Crystal  Symmetry  System  Functional  Remark  Result
Fe8Si  I4/mmm  no spin  OFR2  -  DOS near EF (about ±0.4 eV) 1.479 states/eV per atom
Mn2Ru5RhGa4  Cm  +2% biaxial strain in the (010) plane  r²SCAN  not the ground state  DOS near EF (about ±0.4 eV) 0.608 states/eV per atom; spin polarization around the Fermi energy 34.66 %; maximum local spin moment 3.526 μB; strain-induced change in total energy 11.34 meV per atom; mean biaxial stress (tension positive) 6.588 GPa
MgSbTe2Br  C2/m  on the lattice of MgSbTe2I  r²SCAN  -  average distance from each atom to its closest neighbor 2.833 angstrom; mean distance between the bromine site and the 2 closest atoms 2.764 angstrom
AgMnTiS4  Imma  -3% biaxial strain in the (001) plane  HSE  -  maximum local spin moment 3.942 μB
In3PAsSb  P3m1  -  B3LYP  doubtful: the run may have ended in a false, metastable or unconverged electronic or spin state  calculated band-gap energy 0.00 eV
La2Zr2S7  Fd-3m  -  SG4  doubtful  hole effective mass mh* harmonically averaged over directions 0.323 mₑ
Cs2NiF4  I4/mmm  -  GGA-PBEsol  -  transverse sound velocity vt of the polycrystalline aggregate 1.760 km/s; elastic Debye temperature θD 223.3 K
Sr3Ta2O8  R-3m  +1% uniaxial strain along [1-100]  GGA-PBEsol  doubtful  hole effective mass mh* harmonically averaged over directions 2.165 mₑ
NbO2  I41/amd  -  AM05  -  DOS near EF (about ±0.2 eV) 0.253 states/eV per atom
HfMoS3Te  P3m1  -  PET-OMat-S (machine-learned potential)  doubtful: it includes the strain energy of another functional's geometry  ΔEf -0.78 eV atom⁻¹
Hf2CrSi2  C2/m  spins ferromagnetic  vdW-DF  -  DOS near EF (about ±0.4 eV) 0.652 states/eV per atom; spin polarization around the Fermi energy 5.65 %; maximum local spin moment 1.134 μB
YNiS3  Pnma  -1% biaxial strain in the (001) plane  PBEsol+DMFT  -  largest long-lived d-shell local moment in the paramagnetic state 0.168 μB; largest equal-time local magnetic moment of any d shell 1.094 μB; quasiparticle mass renormalization 1.227
Ti5MoRu4  P4/mmm  +4.5% shear strain between [001] and [110]  r²SCAN  -  average distance from each atom to its closest neighbor 2.604 angstrom; shortest Ru nearest-neighbour distance 2.587 angstrom; distance from Ru to its farthest first-shell neighbor 2.733 angstrom
HgZn3S3Te  P3m1  -  r²SCAN  -  ΔEf -0.61 eV atom⁻¹
Ti3PtS8  R-3m  +4.5% biaxial strain in the (0001) plane, other dimensions held  evGW@r2SCAN  -  calculated band-gap energy 1.63 eV
BaCa2Cu2In2  R-3m  -  MACE-MPA-0 (machine-learned potential)  doubtful: it relaxed to a cell whose proportions differ from the given one's by over 8%; without LO-TO splitting  top zone-centre optical mode 178 cm⁻¹
Zn2Si2SbPAs2  C2  -  PET-OMAD-S (machine-learned potential)  -  ΔEf -0.13 eV atom⁻¹
NiAgIn4  P4/mmm  -  WC  -  DOS near EF (about ±0.2 eV) 0.373 states/eV per atom
YSc2InN4  Cm  -  SOGGA11  -  me* 0.42 mₑ
HfMgTi2Bi2  I4mm  -  HSE  -  calculated band-gap energy 0.00 eV
L12 NbRu3  -  -  SCAN  -  DOS near EF (about ±0.2 eV) 1.077 states/eV per atom; ⟨vF⟩ 4.878 10⁵ m/s
Be2Mg3Se2Te3  R3m  -  HSE  -  calculated smallest direct gap 2.249 eV; hole effective mass mh* harmonically averaged over directions 0.470 mₑ
FePd4Pt4  C2/m  -  HSE  -  calculated band-gap energy 0.00 eV
Na2Li2SeTe  P4mm  -  SevenNet-0 (machine-learned potential)  -  ΔEf -1.08 eV atom⁻¹